formula & case & theory & remark & Mg 2p BE shift referenced to the magnesium-on-zirconium defect with charge -2 [eV] \\
\hline
monoclinic zirconium(IV) oxide & complex of Cl on the O site and Mg on the Zr site, charge +3, on the O site with 3 Zr at 2.05 to 2.16 Å, atom: Mg with 5 O at 1.94 to 2.18 Å and 1 Cl at 2.44 Å, part of the defect & PBEsol ΔSCF on r2SCAN geometries & such values missed their lab check, which had only other elements; the frozen core may make Mg's shifts 10 to 20% too large & 0.89 \\